Calculated properties

HfO2 on InGaZnO4 (both amorphous), Zn atom (bonded to 5 O at 1.96 to 2.17 Å; 4.5 Å into the amorphous InGaZnO4 from the interface) in a stack by HSE06 (remark: one small model of the interface) -> intrinsic-atomic-orbital (IAO) charge of Zn (ground state) 1.54 e